Formula & Symmetry & System & Theory & Remark & Result \\
\hline
monoclinic Ti$_{10}$In$_{9}$Ge$_{10}$ & P2$_{1}$ & - & r2SCAN meta-GGA & - & atomic volume 20.0 Å^3/atom \\
orthorhombic NaAg(NO$_{3}$)F & P2$_{1}$2$_{1}$2$_{1}$ & (101) facet & r2SCAN meta-GGA & - & E$_{surf}$ 0.21 J/m2 \\
orthorhombic MgFeRu & Imma & - & r2SCAN meta-GGA & - & max. atomic moment 2.95 μ_B; μ_0M_s 0.00 T; abs((N_↑ − N_↓)/(N_↑ + N_↓)) at E$_{F}$ 0.00 %; lowest energy among non-FM spin configurations, referenced to FM -53 meV per magnetic atom \\
FeGa2Te4 & I-4 & - & r2SCAN+rVV10 & - & atomic volume 30.1 Å^3/atom \\
YThPaAs4 & I212121 & - & r2SCAN+rVV10 & - & net magnetic moment μ 0.00 μB/atom \\
YZr4O9 & P1 & - & a test of r2SCAN's magnetic order (no splitting calculated) & not an altermagnet & mean altermagnetic spin-splitting energy calculated with the HSE06 hybrid functional 0.000 eV \\
rhombohedral BaNi$_{4}$O$_{8}$ & R$\bar{3}$m & - & G0W0@HSE06 & - & spin-conserving E$_{g}$^dir (G0W0/HSE06) 2.02 eV; exchange splitting of the conduction band minimum from G0W0 on top of HSE06 0.00 eV; E$_{g}$ (G0W0/HSE06) 2.02 eV; valence band edge spin splitting (HSE06+G0W0) 0.00 eV \\
orthorhombic strontium dioxide & Immm & - & r2SCAN meta-GGA & - & ε$_{∞}$ (r2SCAN) 2.97 \\